Task: estimate the transition-state theory on r²SCAN+rVV10 result for RuO4 adsorbed on a full inhibitor layer of HCOOH (bound by HCOOH → CHO2* + ½ H2; 5.6 per nm²) on TiN(100) (clean surface) (slab cell with a surface area of 1.78 nm²) (remark: not checked against measurements; its electronic state is in doubt; the adsorbed precursor is ionized, so this holds only at about one per cell; with estimated vibrations).
Answer: activation energy for molecular desorption from the Arrhenius equation at 250 °C 0.84 eV, log₁₀ of the Arrhenius prefactor for desorption of the intact molecule, in s⁻¹, at 250 °C 15.4, log10 of the first-order rate constant for molecular desorption in s⁻¹ at 150 °C 5.3, log10 of the first-order rate constant for molecular desorption in s⁻¹ at 250 °C 7.3 and log10 of the first-order rate constant for molecular desorption in s⁻¹ at 350 °C 8.6

Task: estimate the r²SCAN + transition-state theory result for an O vacancy in amorphous In-Ga-Zn oxide (In:Ga:Zn = 1:4:1) (174-atom sample no. 4) (remark: a learned potential made the glass; not checked against measurements).
Answer: log10 defect diffusivity (cm²/s), 100 °C, E$_{F}$ at conduction band minimum, trapping at q = 0 -13.2, log10 defect diffusivity (cm²/s), 200 °C, E$_{F}$ at conduction band minimum, trapping at q = 0 -10.7, log10 defect diffusivity (cm²/s), 300 °C, E$_{F}$ at conduction band minimum, trapping at q = 0 -9.1 and log10 defect diffusivity (cm²/s), 400 °C, E$_{F}$ at conduction band minimum, trapping at q = 0 -8.0

Task: estimate the ωB97X-D3(BJ) result for gaseous GeF2(NH2)2⁺ (doublet, cation of: diaminodifluorogermane).
Answer: N–Ge–N valence angle 107 degrees

Task: estimate the optB88-vdW//rev-vdW-DF2 result for cyclo[CH2CH2CH2CH2CH2CH2] adsorbed on Si-terminated tetragonal MoSi2(112) (remark: the same calculation in rev-vdW-DF2 missed its lab check).
Answer: chemisorption or physisorption energy (negative if bound) -0.57 eV and formation energy with CH$_{4}$(g) and H$_{2}$(g) as reference states 3.26 eV

Q: What does harmonic transition-state theory on rev-vdW-DF2 give for CCHCHCHCHCC* + O* -> CCHCHCCHCC* + OH* on Mo (110) (remark: this method missed its lab check on barriers)?
A: The log10 of the forward rate constant in site⁻¹ s⁻¹ at 200 °C and unit coverages is -2.2, the log10 of the forward rate constant in site⁻¹ s⁻¹ at 300 °C and unit coverages is 0.5, the log10 of the forward rate constant in site⁻¹ s⁻¹ at 400 °C and unit coverages is 2.4 and the log10 of the reverse rate constant in s⁻¹ at 300 °C, per site at unit coverages is 7.5.

Q: What does optB88-vdW//rev-vdW-DF2 give for CH$_{2}$C(C)O* → CH$_{2}$* + CCO* on Ru(0001) (remark: not checked against measurements)?
A: The surface reaction energy ΔE, each adsorbate in its own cell is -0.24 eV.

Task: estimate the LAK on r²SCAN geometries result for an In atom (neighbours O at 2.06, 2.09, 2.11, 2.17 and 2.18 Å; nearest metal Ga at 2.91 Å; 2.55 Å from the defect) at interstitial H (charge +1; as a hydroxyl; nearest metals In at 2.6 Å, In at 2.6 Å, In at 2.8 Å, Ga at 3.3 Å and In at 3.3 Å) in amorphous InGaZnO4 (remark: such values missed their lab check, which had only other elements; a learned potential made the glass).
Answer: C_Q (e²qQ/h) of ¹¹⁵In 283 MHz and quadrupolar asymmetry 0.53

Q: What does ωB97M-V//ωB97X-D3(BJ) give for gaseous ScCl3(CO) (name: carbonyltrichloroscandium)?
A: The C 2p AO contribution to the excess-electron MO (optimized anion) is 36 %, the Sc 3d AO contribution to the excess-electron MO (optimized anion) is 25 %, the O 2p AO contribution to the excess-electron MO (optimized anion) is 18 %, the Cl 3p AO contribution to the excess-electron MO (optimized anion) is 6 %, the fraction of the relaxed anion's excess-electron orbital outside the occupied free-atom shells is 14 % and the RMS radius of the excess-electron orbital in the relaxed anion is 1.8 angstrom.